At the WC level, an In_Al center in trigonal CaMgPt2Al2 in P-3m1 (on 1 of 12 sublattice sites) shows a mean density of states in a window of roughly ±0.4 eV centred on E_F of 0.370 states/eV per atom.

At the HSEsol level, a tetragonal Cs4TeHI(100) slab in I4mm (8.5 Å thick) shows a theoretical E_gap of 1.4 eV.

At the HSE level, a hexagonal Ru3Ir(0001) slab in P63/mmc (8.6 Å thick) shows a theoretical E_gap of 0.0 eV.

According to GGA-PBEsol, orthorhombic Hg2ZnS3 in Cmc21 (remark: doubtful: the gap is so narrow that the bands may be inverted) has a hole conductivity effective mass (directional harmonic mean) of 0.106 m0.

According to HSE12, a V_Cl^{×} center in a sheet of CuC4N2H4Cl2 (26-atom supercell) (remark: doubtful) has a theoretical largest energy gap near the Fermi level of 1.479 eV.

According to MS-B86bl, a Si_Mg^{×} center in tetragonal MgNiSi in P4/nmm (48-atom supercell) has a mean density of states in a window of roughly ±0.4 eV centred on E_F of 0.480 states/eV per atom.

At the r2SCAN+rVV10 level, Al substituting for Fe in MnFe in P-6m2 (1 in 18) shows a mean density of states in a window of roughly ±0.4 eV centred on E_F of 1.133 states/eV per atom.

At the GGA-PBEsol level, Cu8Se in I4/mmm shows an elastic stiffness coefficient c33 of 184.4 GPa, an elastic stiffness coefficient c44 of 62.44 GPa, a ν_VRH of 0.365, a polycrystalline longitudinal elastic wave velocity v_l of 4.775 km s⁻¹, a polycrystalline shear wave velocity of 2.202 km s⁻¹ and a Debye temperature Θ_D from the average sound velocity of 322.0 K.

At the vdW-DF2 level, a tetragonal Np2Ni2In(100) slab in P4/mbm (3.5 Å thick) (remark: not the ground state) shows an E_vac − E_F of 3.2 eV.

At the MACE-MPA-0 (machine-learned potential) level, a monoclinic TiAl5(010) slab in C2/m (12.8 Å thick) shows a surface energy σ of 1.0 J/m2.

According to r²SCAN, a neutral Zr vacancy (site 3 of 4) in ScZr9In2 in P4/mmm (24-atom cell, from the pure elements) has a formation enthalpy of 1.8 eV.

According to PET-OMat-S (machine-learned potential), a tetragonal Ta4WMn5(110) slab in P4/mmm (8.5 Å thick) has a surface energy σ of 2.7 J/m2.

According to GGA-PBEsol, Zr substituting for Sn in Sn6SiO8 in I-4m2 (1 in 12) (remark: doubtful: the moment doesn't fit the electron count, so bands are partly filled on this k-mesh) has a theoretical largest energy gap near the Fermi level of 0.417 eV and a theoretical energy gap between occupied and unoccupied states of 0.000 eV.

At the HSEsol level, Sc8Se7N in Fmmm (close pair) shows a mean density of states in a window of roughly ±0.4 eV centred on E_F of 0.454 states/eV per atom.

According to r2SCAN+rVV10, trigonal Ba2YS3 in P-3m1 has a mean density of states in a window of roughly ±0.2 eV centred on E_F of 0.293 states/eV per atom.

At the r²SCAN level, WMo2AlN4 in P3m1 shows a mean density of states in a window of roughly ±0.2 eV centred on E_F of 0.577 states/eV per atom.

According to GGA-PBEsol, tetragonal Ca4LaSe5 in I4/mmm has a frequency of the lowest Γ-point optical mode (negative values denote imaginary frequencies) of 45.23 cm⁻¹.

According to GGA-PBEsol, a V_Y^{×} center (next to 3 Sb and 3 Te) in rhombohedral Y8Sb3PTe4 in R-3m (32 atoms per supercell, pure elements as reference) has a formation enthalpy of 2.1 eV.

At the HSE level, triclinic ordered ZnS0.5Se0.5 in P1 shows a theoretical largest energy gap near the Fermi level of 2.635 eV and a theoretical energy gap between occupied and unoccupied states of 2.635 eV.

According to HSE, an orthorhombic SrCrMn2F8(010) slab in Cmmm (11.1 Å thick) (remark: not the ground state) has a net magnetization of 1.2 μB/atom.

At the DFT-LDA level, Br substituting for I (5-fold site) in KSnFI2 in P21/m (1 in 12) (remark: doubtful: it includes the strain energy of another functional's geometry) shows a substitutional energy of -0.4 eV.

At the HISS+SOC level, the (100) surface of Sr2Ti2AsSbOF2 in I4mm (8.1 Å film) (remark: doubtful: this k-mesh is coarse for a metal) shows an E_vac − E_VBM of 2.5 eV.

According to r²SCAN, a neutral Fe-on-Ge antisite in Mn4FeGe3 in P-31m (32-atom cell, from the pure elements) has a formation enthalpy of 0.7 eV.

According to r²SCAN, Ca5ZnO6 in C2/m has a formation energy from the elements of -2.9 eV/atom.

According to AM05, Al substituting for Ge (next to 4 Ge and 4 Hf) in HfAgGe2 in P4/nmm (1 in 16) has a mean density of states in a window of roughly ±0.4 eV centred on E_F of 0.416 states/eV per atom.

According to r2SCAN+SOC, orthorhombic LaZn2GaGe in Imm2 has a formation energy from the elements of -0.5 eV/atom.

According to rev-vdW-DF2, a hexagonal Au2Bi3(0001) slab in P63/mmc (20.0 Å thick) (remark: doubtful: it includes the strain energy of another functional's geometry) has a surface energy σ of 0.6 J/m2.

At the r²SCAN level, a Cu_Al^{×} center in tetragonal Pt3CuAl2 in P4/mmm (24-atom supercell) shows an average displacement of first-nearest-neighbor atoms away from the defect site of 0.011 Å and a maximum host-atom displacement Δr_max of 0.034 Å.

At the OFR2 level, orthorhombic ordered Hf0.75Ti0.25Bi in Pmmn (remark: doubtful: it includes the strain energy of another functional's geometry) shows a formation energy from the elements of -0.2 eV/atom.

According to HISS, rhombohedral VTe2H in R3m has a theoretical lowest direct bandgap of 1.942 eV and a hole conductivity effective mass (directional harmonic mean) of 0.903 m0.

At the r2SCAN+SOC level, the (101) surface of Pt2Pd3Cu in P4/mmm (10.7 Å film) (remark: doubtful: it includes the strain energy of another functional's geometry) shows a surface energy σ of 1.8 J/m2.

According to r2SCAN+SOC, an orthorhombic ScIrAl2(001) slab in Cmcm (7.0 Å thick) has a mean density of states in a window of roughly ±0.2 eV centred on E_F of 0.438 states/eV per atom.